Computed values

Within transition-state theory on HSE06-D3(BJ)//r²SCAN+rVV10, the reaction C2H4(g) → C2H4* (addition to dangling bonds; one C atom bonds to each site) at the two atoms of one dimer (bare Si and bare Si) on 2×1-reconstructed Si(001), otherwise H-terminated (surface cell area 2.36 nm²) (remark: r2SCAN+rVV10 missed its lab check on barriers) is found to have a log10 of the rate of crossing the barrier in s⁻¹ (from the gas at 1 Torr, per free site, 800 °C) of 4.4, a log10 of the rate of crossing the barrier in s⁻¹ (from the gas at 1 Torr, per free site, 1000 °C) of 4.1, a log10 of the rate constant of crossing the barrier in s⁻¹ (from the adsorbed state, 400 °C) of 11.6, a log10 of the rate constant of crossing the barrier in s⁻¹ (from the adsorbed state, 600 °C) of 11.8, a log10 of the rate constant of crossing the barrier in s⁻¹ (from the adsorbed state, 800 °C) of 11.9 and a log10 of the rate constant of crossing the barrier in s⁻¹ (from the adsorbed state, 1000 °C) of 12.0.
Within transition-state theory on rev-vdW-DF2//r²SCAN+rVV10, the etch step F2(g) → 2 F (near the surface, with no covalent bond to it), with none of the surface's bonds parted, where F isn't free, but shares its unpaired electron with O, 2.0 Å away (the first reaction of F2 near the Si-O back bond of (*O)SiF3; once the site has reacted with 2 HF) on α-cristobalite SiO2(101) with an F coverage of 4.9 nm⁻² (surface unit cell of 1.63 nm²) (remark: r2SCAN+rVV10 missed its lab check on barriers; a spin crossing wasn't calculated; another bond may react more easily; its electronic state is in doubt) is found to have a log10 of the rate of crossing the barrier in s⁻¹ (from the gas at 1 Torr, per free site, 25 °C) of -14.2, a log10 of the rate of crossing the barrier in s⁻¹ (from the gas at 1 Torr, per free site, 250 °C) of -6.8 and a log10 of the rate of crossing the barrier in s⁻¹ (from the gas at 1 Torr, per free site, 600 °C) of -2.7.
Within transition-state theory on RPBE//r²SCAN+rVV10, the reaction GeH4(g) + H* → GeH3* + H2(g) (exchange with a surface group; the molecule's Ge atom gives one of its own H atoms to the leaving group, and takes the surface's) at a surface Ge atom on H-covered Ge(001)-2×1 (surface cell area 2.56 nm²) (remark: not checked against measurements; a lower path may exist) is found to have a log10 of the rate of crossing the barrier in s⁻¹ (from the gas at 1 Torr, per free site, 300 °C) of -14.4, a log10 of the rate of crossing the barrier in s⁻¹ (from the gas at 1 Torr, per free site, 400 °C) of -11.5 and a log10 of the rate of crossing the barrier in s⁻¹ (from the gas at 1 Torr, per free site, 500 °C) of -9.3.
The etch step (*C)3SiH + HF(g) → (*C)3SiF + H2(g) (HF replacing H) on hydrogen-terminated 4H-SiC(0001) with one Si-H bond per top-layer Si atom (0.98 nm² supercell) was studied in transition-state theory on r²SCAN+rVV10 (remark: this method missed its lab check on barriers; on the hexagonally stacked one of this polytype's two terraces), where its log10 of the rate of crossing the barrier in s⁻¹ (from the gas at 1 Torr, per free site, 25 °C) equals -18.8, its log10 of the rate of crossing the barrier in s⁻¹ (from the gas at 1 Torr, per free site, 250 °C) equals -9.3, its log10 of the rate of crossing the barrier in s⁻¹ (from the gas at 1 Torr, per free site, 600 °C) equals -4.2 and its log10 of the rate constant of crossing the barrier in s⁻¹ (from the adsorbed state, 25 °C) equals -12.0.
The reaction SiH3Cl(g) → SiH3* + Cl* (dissociative adsorption; SiH3 goes to the Ge atom and Cl to the Si atom) at the two atoms of one dimer (bare Si and bare Ge) on 2×1-reconstructed Si(001), otherwise H-terminated (surface cell area 2.36 nm²) was studied in transition-state theory on ωB97M-V//r²SCAN+rVV10 (remark: r2SCAN+rVV10 missed its lab check on barriers), where its log10 of the rate of crossing the barrier in s⁻¹ (from the gas at 1 Torr, per free site, 400 °C) equals 3.1, its log10 of the rate of crossing the barrier in s⁻¹ (from the gas at 1 Torr, per free site, 600 °C) equals 2.9, its log10 of the rate of crossing the barrier in s⁻¹ (from the gas at 1 Torr, per free site, 800 °C) equals 2.8, its log10 of the rate of crossing the barrier in s⁻¹ (from the gas at 1 Torr, per free site, 1000 °C) equals 2.7, its log10 of the rate constant of crossing the barrier in s⁻¹ (from the adsorbed state, 400 °C) equals 9.6 and its log10 of the rate constant of crossing the barrier in s⁻¹ (from the adsorbed state, 600 °C) equals 10.1.
Within transition-state theory on rev-vdW-DF2//r²SCAN+rVV10, the reaction N-Hf(NEtMe)3* + NH3 → N-Hf(NH2)(NEtMe)2* + HNEtMe (co-reactant's ligand exchange; following N-H* + Hf(NEtMe)4 → N-Hf(NEtMe)3* + HNEtMe; the grafted Hf is bonded to one NH and one NH2 of the surface) on NH2/NH-terminated β-Si3N4(0001) (6.0 NH2 nm⁻², 6.0 NH nm⁻²) (surface cell area 1.50 nm²) (remark: r2SCAN+rVV10 missed its lab check on barriers) is found to have a log10 of the rate of crossing the barrier in s⁻¹ (from the gas at 1 Torr, per free site, 100 °C) of -1.1, a log10 of the rate of crossing the barrier in s⁻¹ (from the gas at 1 Torr, per free site, 200 °C) of -0.4, a log10 of the rate of crossing the barrier in s⁻¹ (from the gas at 1 Torr, per free site, 300 °C) of 0.1, a log10 of the rate of crossing the barrier in s⁻¹ (from the gas at 1 Torr, per free site, 400 °C) of 0.5, a log10 of the rate constant of crossing the barrier in s⁻¹ (from the adsorbed state, 100 °C) of 2.0 and a log10 of the rate constant of crossing the barrier in s⁻¹ (from the adsorbed state, 200 °C) of 4.3.
Within transition-state theory on rev-vdW-DF2//r²SCAN+rVV10, the reaction O-Hf(NEtMe)3* + H2O → O-Hf(NEtMe)2(OH)* + HNEtMe (co-reactant's ligand exchange; following O-H* + Hf(NEtMe)4 → O-Hf(NEtMe)3* + HNEtMe; the grafted Hf is bonded to one O and two OH of the surface) on hydroxyl-terminated α-Al2O3(0001), 15.3 bridging OH per nm² (surface cell area 1.37 nm²) (remark: r2SCAN+rVV10 missed its lab check on barriers) is found to have a log10 of the rate of crossing the barrier in s⁻¹ (from the gas at 1 Torr, per free site, 100 °C) of 0.2, a log10 of the rate of crossing the barrier in s⁻¹ (from the gas at 1 Torr, per free site, 200 °C) of 0.7, a log10 of the rate of crossing the barrier in s⁻¹ (from the gas at 1 Torr, per free site, 300 °C) of 1.1, a log10 of the rate of crossing the barrier in s⁻¹ (from the gas at 1 Torr, per free site, 400 °C) of 1.4, a log10 of the rate constant of crossing the barrier in s⁻¹ (from the adsorbed state, 100 °C) of 2.8 and a log10 of the rate constant of crossing the barrier in s⁻¹ (from the adsorbed state, 200 °C) of 4.9.